DFT results

Compound  Case  Theory  Remark  Initial-state O 1s binding energy relative to the average for oxygen in the defect-free film [eV]  Change in the atom's initial-state O 1s binding energy on introducing the defect [eV]
amorphous InGaZnO4  O atom (bonded to 1 In and 2 Ga; 2.73 Å from the defect) at interstitial H (charge -1; as H on metal; nearest metals Zn at 1.6 Å, Ga at 1.8 Å, Ga at 2.7 Å, In at 3.1 Å and Ga at 3.3 Å)  DFT-r2SCAN  not checked against measurements; a learned potential made the glass; usually not the lowest form at this charge; without the cell's charged background, about 0.2 eV higher per unit of positive charge; with the core hole its sign may differ  -0.15  -0.18